{"compound": "tetragonal Bi4Po2O9Br2", "space_group": "No. 99", "method": "r2SCAN+rVV10", "ΔE_hull [meV atom⁻¹]": 27, "cohesive energy E_c [eV/atom]": 3.82, "density [g/cm3]": 8.93, "energy of formation including the spin-orbit interaction [eV/atom]": -1.069}
{"compound": "tetragonal MnMg30CuO32", "space_group": "No. 123", "method": "r2SCAN+U", "Mn quadrupolar coupling constant C_Q (absolute value) [MHz]": 30.4, "highest NQR transition frequency for Mn [MHz]": 9.13}
{"compound": "monoclinic HfMnSe4", "space_group": "No. 10", "method": "r2SCAN+rVV10", "Mn 3d electron count per atom (filled states)": 5.3, "normalized first moment of the occupied Mn 3d projected density of states about E_F [eV]": -3.79, "Hf 5d electron count per atom (filled states)": 2.7, "Se 4p electron count per atom (filled states)": 4.5, "normalized first moment of the occupied Se 4p projected density of states about E_F [eV]": -3.07}
{"compound": "orthorhombic Ga3La2Si", "space_group": "No. 69", "method": "r2SCAN", "La 5d electron count per atom (filled states)": 2.1, "normalized first moment of the occupied La 5d projected density of states about E_F [eV]": -1.90, "La 4f electron count per atom (filled states)": 0.1, "normalized first moment of the occupied La 4f projected density of states about E_F [eV]": -1.75, "Ga 4s electron count per atom (filled states)": 1.0, "normalized first moment of the occupied Ga 4s projected density of states about E_F [eV]": -7.10}